DFT results

Compound; Space group; Method; Remark; Formation energy [eV per atom]; measured
In3Al2BAs6; P3m1; r²SCAN; -; -0.2; -
RhCuPt3; I4mm; HSE06; doubtful: it includes the strain energy of another functional's geometry; 0.0; -
La3RhIn3Sn2; P-62m; BLYP; doubtful: it includes the strain energy of another functional's geometry; -0.6; -
Cu2O; Imma; LAK; doubtful: it includes the strain energy of another functional's geometry; -0.5; Cu2O (cubic, Pn-3m): formation enthalpy -168.6 kJ/mol